Calculated properties

1. Ge8S3Te5 (Pm): rMS-RPBEl calculated E_LUMO − E_HOMO 0.000 eV
2. Na3CrH6 (R-3), Mn substituting for Cr, 1 in 7: HSE06 calculated E_LUMO − E_HOMO 2.683 eV, net spin magnetisation per cell 20 μB, highest spin moment of any atom 2.347 μB
3. ordered Sn0.3125Ge0.3125Si0.375 (P3m1): LDA calculated E_LUMO − E_HOMO 0.000 eV
4. In2Ga4P5Sb (Cm), Pb_Ga (site 4 of 4), 1 in 12: PBEsol calculated E_LUMO − E_HOMO 0.000 eV